Computed values

| formula | space group | case | lab value | functional | result |
|---|---|---|---|---|---|
| Cr<sub>7</sub>Ge | Pm-3 | - | - | r2SCAN | length of lattice vector a 4.534 Å; crystallographic density D<sub>x</sub> 7.777 g cm⁻³; mean nearest-neighbour (NN) spacing 2.310 Å; shortest Cr nearest-neighbour distance 2.235 Å; maximum distance from Cr to its first-shell neighbors 2.777 Å |
| MgCN<sub>2</sub> | Pnma | at p = 3 GPa | - | r2SCAN | length of lattice vector a 10.69 Å; b-axis length 3.215 Å; lattice parameter c 4.741 Å; crystallographic density D<sub>x</sub> 2.622 g cm⁻³; mean nearest-neighbour (NN) spacing 1.456 Å; shortest N nearest-neighbour distance 1.221 Å |
| GaAl<sub>2</sub>As<sub>2</sub>Sb | I-4m2 | at p = 3 GPa | - | r2SCAN | length of lattice vector a 4.077 Å; lattice parameter c 17.30 Å; crystallographic density D<sub>x</sub> 4.566 g cm⁻³; mean nearest-neighbour (NN) spacing 2.473 Å; shortest As nearest-neighbour distance 2.448 Å; maximum distance from As to its first-shell neighbors 2.455 Å |
| Na2TiCrS4 | P2/m | - | - | r2SCAN | length of lattice vector a 6.273 Å; b-axis length 3.599 Å; lattice parameter c 6.814 Å; crystallographic density D<sub>x</sub> 3.107 g cm⁻³; mean nearest-neighbour (NN) spacing 2.554 Å; β (conventional cell) 107.8 ° |
| CdAl<sub>4</sub>P<sub>4</sub>Te | R3m | - | - | r2SCAN | length of lattice vector a 3.963 Å; lattice parameter c 50.27 Å; crystallographic density D<sub>x</sub> 3.439 g cm⁻³; mean nearest-neighbour (NN) spacing 2.421 Å; shortest P nearest-neighbour distance 2.385 Å; maximum distance from P to its first-shell neighbors 2.485 Å |
| Ca<sub>3</sub>AlGa<sub>2</sub>Si<sub>2</sub>NbO<sub>14</sub> | C2 | uniaxial strain ε = -0.5% along [100] | - | r2SCAN | length of lattice vector a 13.92 Å; b-axis length 8.076 Å; lattice parameter c 4.961 Å; crystallographic density D<sub>x</sub> 3.928 g cm⁻³; mean nearest-neighbour (NN) spacing 1.806 Å; shortest Ga nearest-neighbour distance 1.830 Å |
| NiMoO<sub>3</sub> | R-3 | (0001)-plane biaxial strain: +1% | - | r2SCAN | length of lattice vector a 4.914 Å; lattice parameter c 14.74 Å; crystallographic density D<sub>x</sub> 6.550 g cm⁻³; mean nearest-neighbour (NN) spacing 1.968 Å; shortest Ni nearest-neighbour distance 1.960 Å; maximum distance from Ni to its first-shell neighbors 2.124 Å |
| ReO3-type ScF<sub>3</sub> | - | - | a = 4.01 Å (cubic, A-site-vacant perovskite), density 2.53 g/cm³ (293 K) | r2SCAN | length of lattice vector a 4.030 Å; crystallographic density D<sub>x</sub> 2.586 g cm⁻³; mean nearest-neighbour (NN) spacing 2.015 Å |